Calculated properties

Tin replacing indium (Sn_In) in ordered In0.25Al0.75As (P-43m) (alloy with an ordered atomic arrangement) was studied in DD-RSH-CAM, where its shortest Sn–As bond length, q = 0 equals 2.64 Å, its off-centre displacement of the Sn atom at charge 0 equals 0.02 Å, its shortest Sn–As bond length, q = -1 equals 2.62 Å and its off-centre displacement of the Sn atom at charge -1 equals 1.25 Å.